DFT results

Task: estimate the r²SCAN result for Ba$_3$La$_4$O$_9$ (barium lanthanum oxide) in R32, No. 155.
Answer: average volume per atom 20 A^3/atom

Q: What does optPBE-vdW give for Cs2TiBr5I in I4mm (+1% biaxial strain in the (110) plane)?
A: The average volume per atom is 37 A^3/atom.

Task: estimate the PET-OMAD-S (machine-learned potential) result for intermetallic Mg$_3$YCu$_4$ in P4/mmm, No. 123.
Answer: K$_0$ 71 GPa

Task: estimate the v2-sregTM result for Fe$_2$Ga$_2$S$_5$ (iron gallium sulfide) in P$\bar{3}$m1, No. 164 (remark: not the ground state).
Answer: net magnetic moment μ 0.9 Bohr magnetons per atom

Task: estimate the GGA-PBEsol result for Be$_2$FrBO$_3$F$_2$ in R32, No. 155 ((0001) in-plane biaxial strain of +1%).
Answer: lowest optical phonon frequency at Γ (imaginary shown as negative) 62.66 cm⁻¹, average electronic part of the relative permittivity 2.424, directionally averaged long-wavelength refractive index 1.557 and birefringence Δn (n$_e$ − n$_o$) -0.065

Task: estimate the r²SCAN result for SnPb$_3$STe$_3$ in R3m, No. 160 (-2% strain applied along the [0001] axis).
Answer: calculated E$_g$^dir 0.652 eV

Q: What does sX-LDA give for TaB$_4$ (tantalum boride) in P6$_3$/mmc, No. 194?
A: The calculated band gap is 0.0 eV.

Q: What does r2SCAN-L give for Ti2WAl in P4/mmm?
A: The near-Fermi-level density of states (DOS, window half-width ≈ 0.2 eV) is 0.596 states/eV per atom and the Fermi velocity averaged over the Fermi surface is 3.937 10⁵ m/s.

Task: estimate the GGA-PBEsol result for TlPS$_2$Se$_2$ in P1, No. 1 (remark: doubtful).
Answer: reciprocal of the direction-averaged inverse hole effective mass 0.672 m0

Task: estimate the GGA-PBEsol result for Ba2SrCaAg in P4/mmm.
Answer: near-Fermi-level density of states (DOS, window half-width ≈ 0.2 eV) 0.933 states/eV per atom, Voigt–Reuss–Hill shear modulus 8.34 GPa, modulus of elasticity (Hill average) 21.43 GPa, elastic tensor component C$_{11}$ 31.77 GPa, elastic tensor component C$_{12}$ 6.76 GPa and elastic tensor component C$_{13}$ 10.38 GPa

Task: estimate the GGA-PBEsol result for NbHfTaC3 in Imm2.
Answer: near-Fermi-level density of states (DOS, window half-width ≈ 0.2 eV) 0.294 states/eV per atom, Voigt–Reuss–Hill shear modulus 221.1 GPa, modulus of elasticity (Hill average) 534.1 GPa, isotropically averaged Drude plasma energy 6.296 eV, direction-averaged resistivity scaling figure of merit (ρ$_{0λ}$) 9.765 10⁻¹⁶ Ω m² and Poisson's ratio from the Hill-averaged bulk and shear moduli 0.208

Q: What does HSEsol give for La$_4$SiGeS$_2$ in I$\bar{4}$m2, No. 119 (remark: doubtful: the average over energy may be far from the value at the Fermi level itself, and can even change the other way)?
A: The near-Fermi-level density of states (DOS, window half-width ≈ 0.2 eV) is 0.198 states/eV per atom.

Task: estimate the GGA-PBEsol result for CuVN$_2$ (copper vanadium nitride) in R$\bar{3}$m, No. 166.
Answer: near-Fermi-level density of states (DOS, window half-width ≈ 0.2 eV) 0.446 states/eV per atom, Fermi velocity averaged over the Fermi surface 2.325 10⁵ m/s, isotropically averaged Drude plasma energy 2.640 eV, free-carrier plasma energy in the ab plane 2.519 eV, bare c-axis plasma frequency ω$_p$,c 2.868 eV and direction-averaged resistivity scaling figure of merit (ρ$_{0λ}$) 18.91 10⁻¹⁶ Ω m²

Q: What does GGA-PBEsol give for Ga5P4Sb in I-4m2 (on the lattice of In5P4Sb)?
A: The lowest optical phonon frequency at Γ (imaginary shown as negative) is 53.54 cm⁻¹.

Q: What does GGA-PBEsol give for intermetallic VRuCo$_2$ in P4/mmm, No. 123?
A: The Debye temperature from elastic constants is 580.8 K.

Task: estimate the PET-OMat-S (machine-learned potential) result for intermetallic PdAg$_2$Ga in Fmmm, No. 69.
Answer: Voigt–Reuss–Hill shear modulus 21.03 GPa, modulus of elasticity (Hill average) 58.95 GPa, Γ-point frequency of the computational cell's topmost phonon branch 190.7 cm⁻¹, Poisson's ratio from the Hill-averaged bulk and shear moduli 0.402, polycrystalline longitudinal elastic wave velocity v$_l$ 3.613 km s⁻¹ and isotropic aggregate V$_S$ 1.465 km s⁻¹

Q: What does GGA-PBEsol give for intermetallic HfAu$_2$In in P4/mmm, No. 123 (remark: without LO-TO splitting)?
A: The highest-frequency Γ mode without LO–TO splitting is 137 cm⁻¹.

Task: estimate the AM05 result for intermetallic Au$_2$PdCuIn$_2$ in C2, No. 5.
Answer: calculated band gap 0.0 eV

Task: estimate the PET-OMAD-S (machine-learned potential) result for CaSr$_3$N$_2$Br$_2$ in Pm, No. 6.
Answer: average volume per atom 23 A^3/atom

Task: estimate the GGA-PBEsol result for intermetallic ZrVPb in I4/mmm, No. 139.
Answer: average volume per atom 20 A^3/atom

Q: What does MN12-L give for CdAlAsSe in R3m (-3% biaxial strain in the (0001) plane)?
A: The calculated E$_g$^dir is 1.559 eV.

Q: What does HSE give for Hg4Zn4S7Se in P3m1?
A: The calculated band gap is 0.7 eV.

Task: estimate the r²SCAN result for GaGe$_2$Bi in I$\bar{4}$2d, No. 122 (remark: metallic, and in good metals electrons carry most of the heat; the lattice part leaves out scattering by electrons, so may be too high).
Answer: lowest optical phonon frequency at Γ (imaginary shown as negative) 49.46 cm⁻¹, lattice thermal conductivity at 300 K, averaged over x, y and z 12.06 W/(m·K), κ$_L$ perpendicular to c at 300 K 12.28 W/(m·K), κ$_L$,c(300 K) 11.63 W/(m·K) and lattice thermal conductivity (κ$_{xx}$ + κ$_{yy}$ + κ$_{zz}$)/3 at 300 K with one isotope per element 12.29 W/(m·K)

Task: estimate the r²SCAN result for intermetallic RuCu$_2$Al in F$\bar{4}$3m, No. 216.
Answer: near-Fermi-level density of states (DOS, window half-width ≈ 0.2 eV) 0.361 states/eV per atom and Fermi velocity averaged over the Fermi surface 5.132 10⁵ m/s